Simulation summary

| Compound | Space group | System | Method | Remark | Result |
|---|---|---|---|---|---|
| tetragonal MnFeCoNi (100) surface | I-4m2 | 5.2 Å film | GGA-PBEsol | - | magnetic moment 2.13 μB/atom |
| Y3InO | Pm-3m | Cd substituting for In, 1 in 8 | N12 | - | substitution energy 0.39 eV |
| tetragonal PtAu2Zn | I-4m2 | - | HISS | - | density of states within about 0.4 eV of the Fermi level 0.197 states/eV per atom |
| orthorhombic ScRhSi3 | Cmmm | - | GGA-PBEsol | - | formation energy -0.72 eV/atom |
| LiYCu2P2 | - | (10-10) film, about 14 Å thick | GGA-PBEsol | - | density of states within about 0.2 eV of the Fermi level 0.127 states/eV per atom |
| trigonal NaTl2CrCl6 | P-3m1 | - | HSE12s | - | largest spin moment on one atom 2.912 μB |
| monoclinic Al5P2As2Sb | Cm | - | PET-OMAD-S (machine-learned potential) | without LO-TO splitting | highest zone-center phonon 419 cm-1 |
| L12 FePd3 | Pm-3m | Ta_Pd center, 1 in 24 | GGA-PBEsol | - | largest spin moment on one atom 3.286 μB |
| hexagonal Hf3GaN2 | P63/mmc | B_i^× center, 48-atom cell, from the pure elements | GGA-PBEsol | - | formation energy 0.31 eV |
| orthorhombic Cs2AgNbS4 (010) surface | Fddd | 17.6 Å film | DFT-LDA | - | computed smallest direct gap 1.672 eV |
| cubic NpAl2 | Fd-3m | Ta_Np center, 1 in 8 | SOGGA | - | density of states within about 0.4 eV of the Fermi level 1.745 states/eV per atom; spin polarisation near the Fermi level 64.48 %; net spin moment of the cell 28.69 μB; largest spin moment on one atom 3.751 μB |
| orthorhombic Mn6GeGa | Amm2 | - | r²SCAN | - | magnetic moment 1.51 μB/atom |
| tetragonal Ta2WSi2 | P4/mbm | - | optB88-vdW | doubtful: it includes the strain energy of another functional's geometry | formation energy -0.29 eV/atom |
| monoclinic PbSnS2 (010) surface | C2/m | 6.2 Å film | HISS | - | electron affinity 3.57 eV |
| monoclinic ScSbSe2Te | Cm | nanosheet, 2 layers | rVV10 | - | cleavage energy 0.40 J/m2 |
| hexagonal WMo3S4Te4 | P-6m2 | S_Te^× center (site 2 of 2), 48-atom cell, from the pure elements | PET-OMat-S (machine-learned potential) | doubtful: it includes the strain energy of another functional's geometry | formation energy -1.28 eV |
| Y2VO5 | C2/c | Sb substituting for V, 1 in 4 | PBEsol+U | - | net spin moment of the cell 2.001 μB; largest spin moment on one atom 0.965 μB |
| Ti2GaN | P63/mmc | Au substituting for Ga, 1 in 8 | r²SCAN+SOC | - | density of states within about 0.4 eV of the Fermi level 0.416 states/eV per atom |
| orthorhombic K2CdO2 | Pbcn | Ca_K center, 1 in 16 | HSE | - | substitution energy -1.26 eV |
| orthorhombic CaPb2Te3 (010) surface | Immm | 12.8 Å film | r²SCAN+rVV10 | - | surface energy 0.35 J/m2 |
| tetragonal BaLa2Zn3 | P4/mmm | - | GGA-PBEsol | - | density of states within about 0.2 eV of the Fermi level 0.863 states/eV per atom; shear modulus (Hill average) 23.70 GPa; Young's modulus (Hill average) 59.58 GPa; elastic constant C11 61.62 GPa; elastic constant C12 30.18 GPa; elastic constant C13 30.22 GPa |
| monoclinic GdCoBC | Cc | - | r²SCAN | doubtful | magnetic moment 1.58 μB/atom |
| GaAlSb2 | Pmn21 | (100) surface, 8.7 Å film | MS1 | - | ionization potential 5.06 eV |
| tetragonal phosphonium bromide (PH4Br) | P4/nmm | nanosheet, 1 layer | HISS | - | ionization potential 7.50 eV |